Computed values

Formula  System  Functional  Remark  Result
GeS<sub>2</sub> glass  reaction Ge-S + H2 → Ge-H + H-S of one molecule with one Ge-S bond, one bond chosen for product stability, 2.14 Å long, coordination 3 S at the attacked Ge and 2 Ge at the leaving S, angle at that S 104°  r2SCAN+rVV10  this method missed its lab check on reaction energies; a learned potential made the glass; the attacked bond doesn't fully break  Δ<sub>r</sub>E relative to the infinitely separated molecule and glass, negative if exoergic -0.63 eV
near-interfacial O_i defect in an a-ZrO<sub>2</sub>/a-Al<sub>2</sub>O<sub>3</sub> stack  2.7 Å into amorphous Al<sub>2</sub>O<sub>3</sub> from interface 1, bonded to 1 Al + 1 O at charge +2 and to 2 Al + 1 Zr at charge -2  TASK  one site in one model; not converged with the cell's size; its depth differs with its charge; the same calculation in HSE06 missed its lab check  -1/-2 trap level above the valence band edge of amorphous ZrO<sub>2</sub> 0.99 eV
atomic H adsorbed on Ni/Si-terminated NiSi(111) precovered with 1.3 (EtCp) per nm²  1.54 nm² cell  r2SCAN+rVV10//rev-vdW-DF2  the same calculation in rev-vdW-DF2 missed its lab check on clean surfaces  E<sub>f</sub> [reference species: H<sub>2</sub>(g)] -0.75 eV
loss of one F atom from adsorbed SiF<sub>2</sub> to the Ir(100) surface, leaving SiF* and F*  -  r2SCAN+rVV10//rev-vdW-DF2  the same calculation in rev-vdW-DF2 missed its lab check  activation energy from the adsorbed reactant 0.89 eV; apparent activation energy relative to the gas-phase reactant -3.11 eV